## Si2HCl5 (space group No. 14), pressure: 1.5 GPa
vdW-DF2 results
remark: doubtful
electron effective mass m*: 2.34 m0

## CoAg (space group P21/m)
HISS results
remark: doubtful: it relaxed to a cell whose proportions differ from the given one's by over 8%
total magnetic moment per atom: 0.99 μB per atom

## Pt5Ni3 (space group P4/mmm), spins ferromagnetic
DFT (PBEsol) results
cell volume per atom: 13.4 Å³/atom

## C18H14N2S4 (space group No. 14), -0.5% isotropic strain within the (100) plane
vdW-DF-C09 results
remark: doubtful
directionally averaged hole effective mass (harmonic mean): 4.445 m0

## AlLaO (space group No. 129), +2% isotropic strain within the (001) plane
rSCAN results
calculated band-gap energy: 0.00 eV

## C7H5Br2NO2 (space group P-1), -3% uniaxial strain along [001]
rVV10 results
remark: doubtful
electron effective mass m*: 5.39 m0

## BeHg3S4 (space group P-43m), at 2 GPa
DFT (r2SCAN) results
cell volume per atom: 22.0 Å³/atom

## Sn4Au2Pd (space group No. 166), same cell size and shape as PdAu2In4
optB88-vdW results
density of states within about 0.2 eV of the Fermi energy: 0.405 states/eV per atom

## ordered Ba0.5Sr0.5F (space group No. 166)
DFT (r2SCAN) results
density ρ: 3.851 g/cm^3
mean nearest-neighbor separation: 2.507 angstrom
a-axis lattice constant: 4.442 angstrom
unit-cell parameter c: 19.91 angstrom
average of the 2 shortest interatomic distances from the Sr site: 2.440 angstrom

## Nb3V2Ga4Sn2 (space group Pmmn)
DFT (PBE) results
heat of formation: -0.06 eV per atom

## Co10CuNi (space group Cm)
DFT (PBEsol) results
total magnetic moment per atom: 1.34 μB per atom

## In3Sc4N7 (space group No. 139), I4/mmm chemical order, 57% hetero-pairs
DFT (PBEsol) results
directionally averaged hole effective mass (harmonic mean): 0.540 m0
total energy with respect to the I4mm-ordered phase: 19.91 meV/atom